First-principles data

Tersoff (force field) predicts that SC16 GaAs in Pa-3, #205 (+3% [001] uniaxial strain) has an energy relative to the unstrained cell of 6.245 meV/atom and a uniaxial stress, positive in tension of 3.265 GPa. GGA-PBEsol predicts that zinc-blende BeS in F-43m (-2% uniaxial strain along [110]) has an energy relative to the unstrained cell of 3.145 meV/atom and a uniaxial stress, positive in tension of -3.560 GPa. r²SCAN gives Zn2CdSTe2 in I-4m2, #119 (+1.5% [001] uniaxial strain) an energy relative to the unstrained cell of 0.750 meV/atom and a uniaxial stress, positive in tension of 0.597 GPa. r2SCAN+D3(BJ) predicts that 2H-SnS2 (+0.8% biaxial strain parallel to (10-10)) has an energy relative to the unstrained cell of 0.756 meV/atom and a mean in-plane stress, positive in tension of 0.645 GPa.